First-principles data

We ran MACE-MPA-0 (machine-learned potential) on HfO₁₂Sn₃Zn₄ (space group P1̄) and found that its heat of formation is -1.92 eV per atom.

When ordered Mg₀.₄Cd₀.₆S₀.₂Se₀.₈ (space group R3m) is calculated with GGA-PBEsol, the heat of formation is -0.85 eV per atom.